SrPb3S4 (space group R-3m, No. 166), +1% uniaxial strain parallel to [1-100]
functional: DFT (PBEsol)
energy relative to the unstrained cell: 0.517 meV/atom
uniaxial stress, positive in tension: 0.640 GPa

CaS3 (space group Aea2, No. 41), biaxial ε_∥ = -1.5%, (001) plane
functional: GAM
energy relative to the unstrained cell: 1.794 meV/atom
mean in-plane stress, positive in tension: -0.772 GPa

ScGaAl2N4 (space group R3m, No. 160), biaxial ε_∥ = +2.25%, (0001) plane
functional: SOGGA
energy relative to the unstrained cell: 13.41 meV/atom
mean in-plane stress, positive in tension: 8.118 GPa

TiGeO4 (space group Cmmm, No. 65), +0.75% uniaxial strain parallel to [001]
functional: DFT (PBEsol)
energy relative to the unstrained cell: 0.652 meV/atom
uniaxial stress, positive in tension: 3.024 GPa

Ga4NP2As (space group I-42m, No. 121), +3.6% [110]/[001] shear strain
functional: r²SCAN+rVV10
energy relative to the unstrained cell: 6.067 meV/atom
shear stress: 3.005 GPa

LiCd2GaS4 (space group I-42m, No. 121), under biaxial strain of +3% in the (001) plane, other dimensions fixed
functional: DFT-LDA
energy relative to the unstrained cell: 12.95 meV/atom
mean in-plane stress, positive in tension: 3.179 GPa

10H-ZnS, biaxial ε_∥ = -0.8%, (0001) plane
functional: DFT (PBEsol)
energy relative to the unstrained cell: 1.239 meV/atom
mean in-plane stress, positive in tension: -1.303 GPa

Cs2SrCdCl6 (space group Fm-3m, No. 225), biaxial ε_∥ = -0.8%, (110) plane
functional: PBEsol+D3
energy relative to the unstrained cell: 0.679 meV/atom
mean in-plane stress, positive in tension: -0.456 GPa

Mg2SiO4 (space group P-3m1, No. 164), biaxial ε_∥ = +1.5%, (0001) plane
functional: r2SCAN meta-GGA
energy relative to the unstrained cell: 3.107 meV/atom
mean in-plane stress, positive in tension: 3.512 GPa

cubic WO3, +2.25% [001]/[110] shear strain
functional: DFT-LDA
energy relative to the unstrained cell: 1.476 meV/atom
shear stress: 1.547 GPa

K2NaIrH6 (space group Fm-3m), -0.8% biaxial strain in the (110) plane
functional: OFR2
energy relative to the unstrained cell: 0.567 meV/atom
mean in-plane stress, positive in tension: -0.622 GPa

GaAl2P2As (space group I-4m2, No. 119), under biaxial strain of +4.5% in the (001) plane, other dimensions fixed
functional: mBEEF
energy relative to the unstrained cell: 48.61 meV/atom
mean in-plane stress, positive in tension: 7.200 GPa

Cs2SnCl2I2 (space group I4/mmm, No. 139), biaxial ε_∥ = +0.8%, (100) plane
functional: DFT (PBEsol)
energy relative to the unstrained cell: 0.482 meV/atom
mean in-plane stress, positive in tension: 0.268 GPa

Pb2CdSnTe4 (space group R3m), +2% uniaxial strain along [0001]
functional: DFT (PBEsol)
energy relative to the unstrained cell: 1.518 meV/atom
uniaxial stress, positive in tension: 0.796 GPa

Sb2Se2Te (space group R-3m, No. 166), +3% [11-20]/[0001] shear strain
functional: MACE-MPA-0+D3(BJ) (machine-learned potential)
energy relative to the unstrained cell: 1.959 meV/atom
shear stress: 0.740 GPa

wurtzite SiGe (space group P6_3mc, No. 186), +1.2% [11-20]/[0001] shear strain
functional: GFN1-xTB (tight binding)
energy relative to the unstrained cell: 0.306 meV/atom
shear stress: 0.357 GPa

yavapaiite-type SrGeP2O8 (space group C2/m, No. 12), under uniaxial strain of +1% in the [010] direction, other dimensions fixed
functional: DFT (PBEsol)
energy relative to the unstrained cell: 0.991 meV/atom
uniaxial stress, positive in tension: 2.577 GPa

RbInO2 (space group R-3m), +3% uniaxial strain along [0001]
functional: r2SCAN meta-GGA
energy relative to the unstrained cell: 6.572 meV/atom
uniaxial stress, positive in tension: 4.707 GPa

LuAgSSe (space group R-3m), -3% biaxial strain in the (11-20) plane
functional: DFT (PBEsol)
energy relative to the unstrained cell: 8.285 meV/atom
mean in-plane stress, positive in tension: -2.097 GPa

Sb2O3 (space group P21/c), -2.4% biaxial strain in the (010) plane
functional: DFT-LDA
energy relative to the unstrained cell: 6.885 meV/atom
mean in-plane stress, positive in tension: -2.920 GPa

AlBP2 (space group Pmn21), +2.25% uniaxial strain along [100]
functional: r2SCAN meta-GGA
energy relative to the unstrained cell: 4.937 meV/atom
uniaxial stress, positive in tension: 4.452 GPa

ilmenite CdSnO3 (space group R-3), -0.75% uniaxial strain along [11-20]
functional: MACE-MPA-0 (machine-learned potential)
energy relative to the unstrained cell: 0.370 meV/atom
uniaxial stress, positive in tension: -1.157 GPa

InTaO4 (space group C2/m, No. 12), +1.5% uniaxial strain parallel to [010]
functional: DFT-LDA
energy relative to the unstrained cell: 2.198 meV/atom
uniaxial stress, positive in tension: 3.508 GPa

orthorhombic BaSi2, +1.5% uniaxial strain parallel to [001]
functional: DFT (PBEsol)
energy relative to the unstrained cell: 0.988 meV/atom
uniaxial stress, positive in tension: 0.754 GPa